Computed values

[MS-B86bl] (100)-oriented Au2 K2 Te4 Th1 surface [C2/m], slab thickness = 8.1 Å (remark: doubtful: it includes the strain energy of another functional's geometry): γ_surf = 0.13 J/m^2
[AM05] (110)-oriented Ag4 Au4 Pd1 surface [I4/mmm], slab thickness = 12.2 Å (remark: doubtful: it includes the strain energy of another functional's geometry): γ_surf = 1.30 J/m^2
[PBEsol] Ti4SbN2S [P-6m2], (11-20) surface, 4.8 Å film: γ_surf = 1.72 J/m^2
[GAM] GaAl2C [P63/mmc], (10-10) surface, 13.2 Å film (remark: doubtful: it includes the strain energy of another functional's geometry): γ_surf = 1.91 J/m^2
[r2SCAN] PdTe5 [P2/m], (100) surface, 15.3 Å film: γ_surf = 0.29 J/m^2
[optPBE-vdW] (100)-oriented Au4 Ge1 Zn1 surface [Fddd], slab thickness = 9.4 Å (remark: doubtful: it includes the strain energy of another functional's geometry): γ_surf = 0.59 J/m^2
[r2SCAN+rVV10] Ni2AuIn2 [P4/mbm], (100) surface, 10.3 Å film: γ_surf = 1.73 J/m^2
[LDA] (100)-oriented Ca1 H4 Pt1 surface [Immm], slab thickness = 7.7 Å (remark: doubtful: it includes the strain energy of another functional's geometry): γ_surf = 0.69 J/m^2
[PBEsol] (101)-oriented Pt1 Te1 surface [P4_2/mmc], slab thickness = 6.8 Å: γ_surf = 0.54 J/m^2
[HSE06] (110)-oriented Au5 Ca4 In1 surface [P4/mmm], slab thickness = 7.6 Å (remark: doubtful: it includes the strain energy of another functional's geometry): γ_surf = 0.57 J/m^2
[PBEsol] (11-20)-oriented ordered Zr0.75Ti0.25As surface [P3m1], slab thickness = 3.7 Å: γ_surf = 1.26 J/m^2
[r2SCAN] (11-20)-oriented As2 Cd1 Na4 surface [R-3m], slab thickness = 12.8 Å: γ_surf = 0.40 J/m^2